DFT results

At the r²SCAN level, the (10-10) surface of Zr4AlC3 (P63/mmc) shows a surface energy of 1.91 J/m².

At the r2SCAN+rVV10 level, the (331) surface of Cs₂TlYBr₆ (Fm-3m, No. 225) shows a surface energy of 0.21 J/m².

According to r²SCAN, the (20-21) surface of D019 Mn₃Ga has a surface energy of 1.47 J/m².

According to r²SCAN, the (100) surface of Y₃Cu₂ (P4/mbm, No. 127) has a surface energy of 1.08 J/m².

At the r²SCAN level, the (025) surface of CaSc₄O₆ (Cmcm, No. 63) shows a surface energy of 1.17 J/m².

At the r2SCAN+rVV10 level, the (001) surface of HfTi₂N₄ (Cmcm, No. 63) shows a surface energy of 1.98 J/m².

At the r²SCAN level, the (11-21) surface of ZrNiAl-type ScRuSi shows a surface energy of 2.06 J/m².

According to r²SCAN, the (211) surface of diamond cubic silicon (Fd-3m, No. 227) has a surface energy of 1.66 J/m². Measurements on Si (Fd-3m) find a surface energy of 1.24 J/m².

According to r²SCAN, the (001) surface of Ag2HgGeSe4 (I-42m) has a surface energy of 0.22 J/m².

At the r²SCAN level, the (100) surface of CaPdBi (Pnma, No. 62) shows a surface energy of 0.80 J/m².

According to r2SCAN+rVV10, the (0001) surface of CrNb₄S₈ (P6₃/mmc, No. 194) has a surface energy of 0.85 J/m².

At the r²SCAN level, the (211) surface of chalcopyrite CuAlS2 (I-42d) shows a surface energy of 0.75 J/m².